- tetragonal Sr3Si2O7 in I4/mmm: DFT-r2SCAN volume per atom 11.1 Å^3/atom
- monoclinic intermetallic NiAg5In4 in C2/m: DFT-PBEsol volume per atom 20.0 Å^3/atom